Simulation summary

2H-BaMnO3(11-20) surface (P6_3/mmc, hexagonal), 8.6 Å thin film by PBEsol (remark: not the ground state) -> magnetic moment 0.58 μB per atom
LuAu2In (Fm-3m) by SCAN -> electronic density of states near the Fermi level (within about 0.4 eV) 0.360 states/eV per atom